DFT results

Task: estimate the r2SCAN+rVV10 with HSE06 band edges result for Imma SiB3(100) on Fm-3m Xe(100), fit 2.
Answer: valence band lineup (SiB<sub>3</sub> measured from Xe) 2.72 eV and conduction band lineup (SiB<sub>3</sub> measured from Xe) -2.06 eV